With DFT (r2SCAN), we obtain for BaMg2In4Al in R-3m a reflectance (450 nm) of 72 %, a reflectance (550 nm) of 76 %, a reflectance (633 nm) of 77 % and a reflectance (650 nm) of 77 %. Calculations on IrRh2Ti in No. 123 with DFT (r2SCAN) yield a reflectance (450 nm) of 69 %, a reflectance (550 nm) of 66 %, a reflectance (633 nm) of 63 % and a reflectance (650 nm) of 63 %. With DFT (r2SCAN), we obtain for AuIn7 in No. 225 a reflectance (450 nm) of 89 %, a reflectance (550 nm) of 89 %, a reflectance (633 nm) of 88 % and a reflectance (650 nm) of 88 %. With DFT (r2SCAN), we obtain for AlW in No. 227 a reflectance (450 nm) of 44 %, a reflectance (550 nm) of 56 %, a reflectance (633 nm) of 63 % and a reflectance (650 nm) of 63 %. Calculations on Al2Pd8Sn in No. 12 with DFT (r2SCAN) yield a reflectance (450 nm) of 52 %, a reflectance (550 nm) of 58 %, a reflectance (633 nm) of 60 % and a reflectance (650 nm) of 61 %. With DFT (r2SCAN), we obtain for ordered Y3Mg0.5Zn0.5 in No. 139 a reflectance (450 nm) of 52 %, a reflectance (550 nm) of 46 %, a reflectance (633 nm) of 52 % and a reflectance (650 nm) of 52 %. With r²SCAN+U, we obtain for Mn2Pt2O7 in Fd-3m a reflectance (450 nm) of 19 %, a reflectance (550 nm) of 16 %, a reflectance (633 nm) of 20 % and a reflectance (650 nm) of 20 %. Calculations on rock-salt SnAs in Fm-3m with DFT (r2SCAN) yield a reflectance (450 nm) of 77 %, a reflectance (550 nm) of 77 %, a reflectance (633 nm) of 75 % and a reflectance (650 nm) of 73 %. Calculations on Ga3Pt2Ti3 in No. 189 with DFT (r2SCAN) yield a reflectance (450 nm) of 49 %, a reflectance (550 nm) of 55 %, a reflectance (633 nm) of 59 % and a reflectance (650 nm) of 59 %. With DFT (r2SCAN), we obtain for ordered RhSb0.5As0.5 in No. 11 a reflectance (450 nm) of 46 %, a reflectance (550 nm) of 50 %, a reflectance (633 nm) of 51 % and a reflectance (650 nm) of 51 %. Calculations on NiP2Zr in No. 62 with DFT (r2SCAN) yield a reflectance (450 nm) of 44 %, a reflectance (550 nm) of 46 %, a reflectance (633 nm) of 50 % and a reflectance (650 nm) of 50 %. With DFT (r2SCAN), we obtain for Co3Fe2 in No. 12 a reflectance (450 nm) of 51 %, a reflectance (550 nm) of 54 %, a reflectance (633 nm) of 57 % and a reflectance (650 nm) of 57 %. With DFT (r2SCAN), we obtain for CuGa3Ge2Sc3 in No. 189 a reflectance (450 nm) of 54 %, a reflectance (550 nm) of 52 %, a reflectance (633 nm) of 56 % and a reflectance (650 nm) of 55 %. Calculations on Rh4Cu15Au in P4/mmm with DFT (r2SCAN) yield a reflectance (450 nm) of 59 %, a reflectance (550 nm) of 63 %, a reflectance (633 nm) of 64 % and a reflectance (650 nm) of 65 %. Calculations on FeIr2MnTa2Zn2 in No. 115 with DFT (r2SCAN) yield a reflectance (450 nm) of 48 %, a reflectance (550 nm) of 48 %, a reflectance (633 nm) of 47 % and a reflectance (650 nm) of 48 %. With DFT (r2SCAN), we obtain for AlInMg3 in No. 62 a reflectance (450 nm) of 85 %, a reflectance (550 nm) of 85 %, a reflectance (633 nm) of 85 % and a reflectance (650 nm) of 85 %. With DFT (r2SCAN), we obtain for VMo4 in R-3m a reflectance (450 nm) of 58 %, a reflectance (550 nm) of 59 %, a reflectance (633 nm) of 60 % and a reflectance (650 nm) of 61 %. Calculations on Pd2Pt5Al in Pbam with DFT (r2SCAN) yield a reflectance (450 nm) of 65 %, a reflectance (550 nm) of 70 %, a reflectance (633 nm) of 72 % and a reflectance (650 nm) of 72 %. With DFT (r2SCAN), we obtain for CScSeZr in No. 164 a reflectance (450 nm) of 36 %, a reflectance (550 nm) of 36 %, a reflectance (633 nm) of 37 % and a reflectance (650 nm) of 36 %. Calculations on ScHf2Pt9 in P4/mmm with DFT (r2SCAN) yield a reflectance (450 nm) of 59 %, a reflectance (550 nm) of 54 %, a reflectance (633 nm) of 60 % and a reflectance (650 nm) of 59 %. With DFT (r2SCAN), we obtain for Cu5ZnAl2 in I41/amd a reflectance (450 nm) of 53 %, a reflectance (550 nm) of 38 %, a reflectance (633 nm) of 70 % and a reflectance (650 nm) of 82 %. Calculations on Ge4Ta3Ti3 in No. 38 with DFT (r2SCAN) yield a reflectance (450 nm) of 46 %, a reflectance (550 nm) of 49 %, a reflectance (633 nm) of 51 % and a reflectance (650 nm) of 52 %. With DFT (r2SCAN), we obtain for Ti4PN2S in P-6m2 a reflectance (450 nm) of 53 %, a reflectance (550 nm) of 52 %, a reflectance (633 nm) of 57 % and a reflectance (650 nm) of 58 %. Calculations on Ta2PdS5 in C2/m with DFT (r2SCAN) yield a reflectance (450 nm) of 32 %, a reflectance (550 nm) of 30 %, a reflectance (633 nm) of 29 % and a reflectance (650 nm) of 29 %.